Computed values

Calculations on BiNbTe4 [P21/m] (at 2 GPa) with rev-vdW-DF2 yield a volume of 29.7 Å3/atom.